{"formula": "Ca1 Ir1 Sb1", "sg": "Pnma, orthorhombic", "xc": "DFT-r2SCAN", "closest Ir–Sb contact distance [angstrom]": 2.65, "closest Ca–Ir contact distance [angstrom]": 3.07}